Simulation summary

At the r2SCAN+U level, Fe5O12Ti3 (P1, No. 1) shows an energy relative to the most stable decomposition products of 13 meV/atom.

At the a test of r2SCAN's magnetic order (no splitting calculated) level, CuSnF6 (P-1) shows a mean altermagnetic spin-splitting energy calculated with the HSE06 hybrid functional of 0.000 eV.

At the r2SCAN+rVV10 level, As3I8Y8 (R-3m, No. 166) shows an average volume per atom of 32.6 Å³ per atom.

At the r2SCAN meta-GGA level, BaBiPb2 (R-3m, No. 166) shows a calculated bandgap energy of 0.00 eV.

According to HSE06 hybrid DFT, Pb2Bi2O4S (Cmmm) has a calculated minimum direct energy gap of 1.24 eV.

According to r2SCAN+rVV10, Br3PdTl (Pmma, No. 51) has an average volume per atom of 27.5 Å³ per atom.

At the r2SCAN meta-GGA level, BiMn3N (P-4m2, No. 115) shows an average volume per atom of 15.7 Å³ per atom.

At the r2SCAN meta-GGA level, BaCu2Te2 (I4/mmm, No. 139) shows an average volume per atom of 25.9 Å³ per atom.